First-principles data

Task: estimate the r2SCAN+rVV10 result for SmSbTe (space group P4/nmm).
Answer: density 7.67 g cm⁻³

Q: What does r2SCAN meta-GGA give for V2W6Mo (space group P-3m1)?
A: The σ_abs/V for a small spherical nanoparticle in water at λ = 400–700 nm is 11 μm²/μm³ and the σ_abs/V for a small spherical nanoparticle in water at λ = 700–1350 nm is 4.1 μm²/μm³.

Q: What does r2SCAN meta-GGA give for Sc6SbAs3P2 (space group C2/m)?
A: The N(EF) including spin-orbit coupling is 0.13 per eV per atom.

Q: What does r2SCAN meta-GGA give for Cs3As2F9 (space group P-3m1)?
A: The electron density-of-states effective mass is 2.0 m0, the effective density of states for electrons at T = 300 K is 6.8e+19 cm⁻³, the E_CB2 − E_CB1 is 0.00 eV, the effective hole mass is 1.1 m0, the hole DOS effective mass is 1.3 m0 and the effective density of states for holes at T = 300 K is 3.6e+19 cm⁻³.

Task: estimate the r2SCAN meta-GGA result for YPdIn (space group Pnma).
Answer: unscreened Drude ħω_p 3.60 eV, lowest unscreened intraband plasma energy over electric-field directions 2.96 eV, lowest bulk plasmon energy 12.23 eV, Q_LSP (−ε′/ε″) at 633 nm 0.17, solar absorptivity of the opaque material 41 % and visible transmittance T_vis at a film thickness of 10 nm 28 %

Q: What does r2SCAN meta-GGA give for LiRhP4O12 (space group C2/c)?
A: The electron density-of-states effective mass is 2.5 m0, the effective density of states for electrons at T = 300 K is 9.8e+19 cm⁻³, the E_CB2 − E_CB1 is 0.37 eV, the effective hole mass is 28 m0, the hole DOS effective mass is 22 m0 and the effective density of states for holes at T = 300 K is 2.5e+21 cm⁻³.

Q: What does r2SCAN+rVV10 give for K2CeAg2Se4 (space group C2/m)?
A: The hull distance is 0.0 meV/atom, the cohesive energy of the solid is 3.84 eV per atom and the density is 5.22 g cm⁻³.

Q: What does r2SCAN meta-GGA give for SrPdGaAl (space group R3m)?
A: The E_f is -0.61 eV per atom.

Q: What does r2SCAN+rVV10 give for Ba2CaIn2P4 (space group C2/m)?
A: The single-crystal elastic constant C11 is 78.3 GPa, the single-crystal elastic constant C12 is 27.2 GPa, the single-crystal elastic constant C13 is 23.9 GPa, the single-crystal elastic constant C22 is 110 GPa, the single-crystal elastic constant C23 is 29.2 GPa and the single-crystal elastic constant C33 is 94.0 GPa.

Q: What does r2SCAN meta-GGA give for BaRu2In9 (space group P6/mmm)?
A: The average imaginary part of the interband relative permittivity (800–2500 nm) is 22.

Q: What does r2SCAN meta-GGA give for lithium ditungstate (space group P-1)?
A: The K/G is 2.14, the longitudinal acoustic velocity is 4.14 km s⁻¹, the transverse speed of sound is 2.22 km s⁻¹, the average elastic wave velocity vm is 2.48 km s⁻¹, the characteristic Debye temperature Θ is 320 K and the κph,min is 0.89 W m-1 K-1.

Task: estimate the r2SCAN meta-GGA result for AuRhTeO6 (space group P-31c).
Answer: n(Te 5p) per atom summed over filled states 1.3, band center ε_5p − E_VBM of occupied Te states -6.77 eV, n(O 2p) per atom summed over filled states 4.9 and band center ε_2p − E_VBM of occupied O states -4.21 eV

Task: estimate the r2SCAN meta-GGA result for ordered CaIn0.5Al0.5 (space group Amm2).
Answer: σ_abs/V for a small spherical nanoparticle in water at λ = 400–700 nm 28 μm²/μm³ and σ_abs/V for a small spherical nanoparticle in water at λ = 700–1350 nm 4.0 μm²/μm³

Q: What does r2SCAN+rVV10 give for GeAsTe3 (space group P21/m)?
A: The DOS(EF) is 0.35 per eV per atom.

Task: estimate the r2SCAN+U result for Zn2V3O8 (space group P63mc).
Answer: hull distance 35 meV/atom and density 4.99 g cm⁻³

Q: What does r2SCAN meta-GGA give for Ni2Al9 (space group P21/c)?
A: The theoretical band gap is 0.00 eV.